According to r2SCAN meta-GGA, In5GaS8 (I-4, #82) has a formation energy of -0.7 eV per atom.
At the DFT (PBEsol) level, LuScN2 (C2/m) (remark: without LO-TO splitting) shows a maximum zone-center phonon frequency (no LO-TO splitting) of 638 cm-1.